Task: estimate the DD-RSH-CAM result for Ba at the Sb position in BiSbTe$_3$ (P2/m) (chemically ordered alloy).
Answer: distance from the Ba atom to its nearest neighbour, Te (charge -1) 3.33 Å and displacement of the Ba atom from the lattice site (charge -1) 0.10 Å